Calculated properties

Formula; Symmetry; System; Method; Remark; Result
hexagonal lanthana; P-3m1, #164; Cu-on-La substitution, spin magnetic moments of 1 and 0 μB in charge states -1 and -2, respectively; r²SCAN; "it has rearranged away from the named sites; one vibration describes it poorly; the host also self-traps holes; such barriers missed their lab check, and real ones can be far lower"; hole capture barrier from Marcus theory (initial charge state -2) 0.01 eV
Br-exchanged Ge(110):H (one H per top Ge atom) with 0.7 H per nm² converted to Br; -; surface area of 1.36 nm² per cell; r²SCAN+rVV10; -; "initial-state mean Bader charge of the surface germanium atoms that go on to bond 1 added Br 0.31 e; avg. Bader partial charge, surface Ge carrying 1 added Br, after modification 0.35 e; pre-modification average Ge–Ge back-bond distance (bonds that remain unbroken) at surface Ge sites that bind 1 added Br 2.433 Å; mean Ge–Ge back-bond length after modification, intact back bonds of surface Ge bonded to 1 added Br 2.435 Å"
gas-phase electron-impact dipolar dissociation of W(CO)5(C4H8O) to W(CO)5⁻ + C4H8O⁺ + e⁻; -; thf: tetrahydrofuran; B2GP-PLYP-D3(BJ)//ωB97X-D3(BJ); not checked against measurements; thermochemical threshold Eth(0 K) 8.61 eV
cubic dysprosia; -; C-on-O substitution; DD-RSH-CAM; -; "d_min(C–O), q = +6 1.37 Å; C off-site displacement, q = +6 2.65 Å"
wurtzite AlN; P63mc; S on N's site next to a vacancy of N, charge -1, spin 1/2, about C1 symmetry, nucleus: S with 4 Al at 2.21 to 2.33 Å, part of the defect, 3.46 Å from the atom with the most spin; r²SCAN on HSE06 geometries; the sign means little, as η is near 1; CQ(³³S) -3.20 MHz
amorphous oxide with a metal composition of In:Ga:Zn = 2:1:2; -; O atom (bonded to 2 Ga and 2 Zn at 1.88 to 2.20 Å), pristine, quenched model 7; HSE06 on r²SCAN geometries; "such values missed their lab check; a learned potential made the glass"; electric quadrupole coupling constant C_Q of the O-17 nucleus -4.42 MHz
chd* → cyclo[CH2CHCHCHCHCH]* + H* on Rh(111) with 7.9 CO nm⁻² preadsorbed; -; 1.01 nm² cell, chd: 1,3-cyclohexadiene; optB88-vdW//rev-vdW-DF2; "the same calculation in rev-vdW-DF2 missed its lab check on clean surfaces' barriers; the clean surface's value is doubtful"; transition-state energy relative to that on the clean surface, both referenced to the gas phase 0.59 eV
amorphous In-Ga-Zn oxide (In:Ga:Zn = 1:3:6); -; "O atom (bonded to 3 Zn; to 1 Ga and 3 Zn without the defect; 2.45 Å from the defect) at interstitial H (charge -1; as a hydroxyl; nearest metals Zn at 2.2 Å, Zn at 2.4 Å, Ga at 2.4 Å, Zn at 2.7 Å and Zn at 2.8 Å)"; r²SCAN; "such values missed their lab check; a learned potential made the glass; metals trap two of the electrons, and in HSE06 such forms are almost never as stable as charge +1; includes a lasting rearrangement of the glass"; "electric quadrupole coupling constant C_Q of the O-17 nucleus 4.65 MHz; EFG asymmetry parameter η 0.52"
the reaction Al(CH3CH(CH2)CH3)2(hfac)* → Al(CH3CH(CH2)CH3)(hfac)* + CH3CH(CH2)CH3* on Al/Cu-terminated θ-CuAl2(101); -; hfac: hexafluoroacetylacetonate; RPBE//rev-vdW-DF2; "this method puts whole depositions too far uphill; the surface itself rearranges"; reaction energy at infinite separation of the adsorbed species -0.72 eV
MgO; Fm-3m; N on O's site next to Na on Mg's site, charge +1, spin 1/2, about Cs symmetry, nucleus: O with 6 Mg at 2.09 to 2.15 Å, 2.71 Å from the atom with the most spin, mean of 2 alike; r²SCAN on HSE06 geometries; "this charge is never the stable one; the sign means little, as η is near 1"; oxygen-17 quadrupole coupling constant (QCC) -0.76 MHz
amorphous oxide with a metal composition of In:Ga:Zn = 3:1:1; -; "O atom (bonded to 3 In; 3.73 Å from the defect) at interstitial H (charge +1; as a hydroxyl; nearest metals In at 2.6 Å, Ga at 2.7 Å, In at 2.7 Å, In at 2.9 Å and In at 3.0 Å)"; r²SCAN; "not checked against measurements; a learned potential made the glass; without the cell's charged background, about 0.2 eV higher per unit of positive charge; with the core hole its sign may differ"; "initial-state contribution to the O 1s binding energy shift from the average over O atoms in the defect-free film -0.08 eV; defect-induced initial-state shift in the O 1s binding energy of the same atom 0.23 eV"
CH3NH2 adsorbed on the Al-terminated NiAl(100) surface; -; -; optB88-vdW//rev-vdW-DF2; the same calculation in rev-vdW-DF2 missed its lab check; "E_ads (negative if bound) -1.49 eV; formation energy E_f with respect to gaseous CH4, NH3 and H2 -0.46 eV"
interstitial O atom in the vicinity of the a-HfO2/a-In2O3 interface; -; d = 0.0 Å from interface 1 (a-HfO2 side), Hf_1O_2 neighbour shell at q = +2, Hf_2In_1 at q = -2; HSE; one site in one model; "total spin magnetic moment (q = +2) 0.00 Bohr magnetons; minimum bond length at the O atom (O–O bond), charge state +2 1.389 Å; IAO charge of the O atom, charge state +2 0.01 e"
In2O3 (amorphous); -; "O atom (bonded to 4 In; 3.28 Å from the defect) at interstitial H (charge +1; as a hydroxyl; nearest metals In at 2.4 Å, In at 2.6 Å, In at 2.7 Å, In at 2.9 Å and In at 3.0 Å)"; HSE06 on r²SCAN geometries; "such values missed their lab check; a learned potential made the glass"; electric quadrupole coupling constant C_Q of the O-17 nucleus 3.47 MHz
amorphous In-Ga oxide (In:Ga = 3:1); -; O atom (of those within 4 Å) whose 1s level changes most at an O vacancy (charge 0); r²SCAN ΔSCF; "not checked against measurements; a learned potential made the glass; some sites may ionize in a larger cell; some sites aren't minima in HSE06; some sites include a lasting rearrangement of the glass"; "O 1s BE shift vs. the defect-free film's O mean (average of 28 sites) 0.01 eV; O 1s BE shift vs. the defect-free film's O mean (lowest of 28 sites) -1.50 eV; XPS binding-energy shift of O 1s from the oxygen average in the defect-free film (highest value among 28 sites) 0.62 eV; 1σ spread of the O 1s core-level binding-energy shift over 28 sites 0.39 eV; O 1s core-level binding energy shift relative to the O average in the defect-free film, averaged over the 10 sites bonded to 2 In and 1 Ga -0.02 eV; O 1s core-level binding energy shift relative to the O average in the defect-free film, averaged over the 3 sites bonded to 2 In and 2 Ga 0.17 eV"
wurtzite gallium(III) nitride; P6_3mc, #186; complex formed by a S-on-N substitution and a Ga vacancy defect, charge -2, Cs symmetry, local vibrational mode: the 3rd highest of 4, in a phonon gap; HSE06 at r²SCAN's lattice; its lab check passed, but had no case like this; ν_harm 392 1/cm